Q: What does r²SCAN ΔSCF on r²SCAN+rVV10 geometries give for a C atom (in CH3; bonded to 3 H, and to 3 Co of the surface; one of 2 alike) of reacted Pt(MeCp)Me3 (split into C7H10Pt (on Co) and 2 × CH3 (on Co)) on clean Co(0001) surface (surface coverage 1.19 nm⁻²) (remark: its lab check passed, but had no case like this; other products may be lower)?
A: The C 1s binding energy (referenced to the Fermi level, calibrated to one measured line) is 283.56 eV.

Task: estimate the r²SCAN ΔSCF on r²SCAN+rVV10 geometries result for a C atom (bonded to H and 2 C) of intact adsorbed Pt(MeCp)Me3 on clean Mo(110) surface (surface coverage 0.89 nm⁻²) (remark: its lab check passed, but had no case like this; partly dissociated, with a bond stretched by over 18%).
Answer: C 1s binding energy (referenced to the Fermi level, calibrated to one measured line) 283.72 eV

Task: estimate the HSE06 ΔSCF on r²SCAN+rVV10 geometries result for a C atom (bonded to H and 2 C; one of 4 alike) of intact adsorbed benzotriazole on (-111)-oriented monoclinic HfO2 after surface hydroxylation (2.3 × 10¹⁴ terminal and 2.3 × 10¹⁴ bridging OH groups/cm²) (surface coverage 0.76 nm⁻²) (remark: its lab check passed, but had no case like this).
Answer: C 1s binding energy (referenced to the vacuum level of the adsorbate-free surface, calibrated to one measured line) 290.46 eV

Task: estimate the PBEsol ΔSCF on r²SCAN+rVV10 geometries result for a C atom (in C2H3; bonded to 2 H and C, and to Ru of the surface) of reacted C2H2 (turned into C2H3 (with H from the slab, on Ru)) on Ru(0001) surface with a monolayer of hydrogen adsorbed at fcc hollow sites (surface coverage 0.99 nm⁻²) (remark: other products may be lower).
Answer: C 1s binding energy (referenced to the Fermi level, calibrated to one measured line) 283.76 eV